hydroxyl-terminated α-Al2O3(0001) at a bridging OH coverage of 15.3 nm⁻², surface Al atom (bonded to 5 O, and to N of the adsorbate; 1.2 Å below the adsorbate-free surface's top heavy atom) beside the adsorbed product of the step OH* + aniline → NHPh* + H2O, adsorbed at an areal density of 0.73/nm²
functional: PBEsol ΔSCF on r²SCAN+rVV10 geometries
remark: the product may have lower forms
aluminum 2p3/2 core-electron binding energy shift (ΔCEBE) from the same level in the substrate: 0.19 eV